Simulation summary

[hybrid DFT (HSE06)] Sr2Pd (I4/mmm, no. 139) (remark: doubtful): density of states within about 0.2 eV of the Fermi level = 0.523 states/eV per atom, mean Fermi velocity = 4.951 10⁵ m/s
[DFT (r2SCAN)] CaIn2SnO6 (R3, no. 146), +1.5% (10-10) biaxial strain: energy relative to the unstrained cell = 4.244 meV/atom, mean in-plane stress, positive in tension = 3.453 GPa
[DFT (r2SCAN)] TaNbPt2 (C2/m): density of states within about 0.4 eV of the Fermi level = 0.750 states/eV per atom, highest zone-centre vibration of the computed cell = 223.2 cm⁻¹, energy of mixing from NbPt and TaPt in the Pmma structure = -4.061 meV/atom
[DFT (r2SCAN)] α-bismuth trioxide, at 15 GPa: lowest optical phonon at the zone centre (negative if imaginary) = 44.05 cm⁻¹, mean electronic relative permittivity = 6.747, long-wavelength refractive index (mean over directions) = 2.598; vs measured: Bi2O3 (monoclinic, P21/c) at ambient pressure: refractive index = 2.45 (at 589 nm, only one index listed)
[DFT (r2SCAN)] HfTiZnGa (I-4m2, no. 119): density of states within about 0.2 eV of the Fermi level = 0.734 states/eV per atom, mean Fermi velocity = 3.486 10⁵ m/s
[DFT-PBEsol] NbRh (P4/mmm, no. 123), +1.2% shear deformation between [100] and [001] (remark: without LO-TO splitting): highest zone-center phonon = 222 cm⁻¹
[MACE-MPA-0 (machine-learned potential)] rock-salt scandium monoselenide, -1% (001) biaxial strain: energy relative to the unstrained cell = 2.616 meV/atom, mean in-plane stress, positive in tension = -2.141 GPa
[DFT (LDA)] KBaTa2O6 (Fm-3m, no. 225): calculated band gap = 0.00 eV
[DFT (r2SCAN)] Ti4Pt4PbSi3 (I-42m, no. 121): density = 9.843 g/cm³, mean distance to the nearest neighbour = 2.528 Å, lattice constant a = 5.971 Å, lattice constant c = 11.95 Å, mean distance from the Pb site to its 4 nearest neighbours = 2.722 Å
[DFT (r2SCAN)] ordered ZnS0.5Se0.5 (C2, no. 5): mean electronic relative permittivity = 5.908, long-wavelength refractive index (mean over directions) = 2.431
[TASK] Cs2ThBr5I (I4mm, no. 107), ε_[100] = +1.6%, uniaxial: calculated band gap = 4.54 eV
[HSE06+D3] SrCaBr4 (P2/m): volume = 36.0 Å³ per atom